DFT results

We ran PBE0-D3(BJ) on gaseous MoHCl3(PMe3)2 and found that its Q_Bader of the central Mo is 1.54 e.